We ran HISS on a-InGaZnO$_{4}$:H_i (168-atom sample no. 2) (remark: a learned potential made the glass; the activation energy is too high, to judge by measurements) and found that its macroscopic migration barrier, highest saddle on the easiest long-range path minus deepest-site energy, q = +1 is 1.24 eV.